[DFT (PBEsol)] BaSrZn₄Bi₄ in P4/mmm, 1/1 SL: enthalpy of formation = -0.4 eV/atom
[DFT (PBEsol)] PtAuAl in Cmmm, 1/1 SL: enthalpy of formation = -0.6 eV/atom
[PET-OMat-S (machine-learned potential)] Ir4SiGe in P21/c, 2 + 2 superlattice: polycrystalline shear modulus in the Voigt-Reuss-Hill approximation = 94.12 GPa, modulus of elasticity (Hill average) = 251.4 GPa, Hill-averaged Poisson ratio = 0.336, longitudinal wave velocity of the polycrystalline aggregate = 4.736 km/s, transverse wave speed cT in a polycrystalline solid = 2.356 km/s, θD^el = 325.1 K
[DFT (PBEsol)] MoCoRhGa in P4/mmm, 2/2 SL: V/N = 13 Å³/atom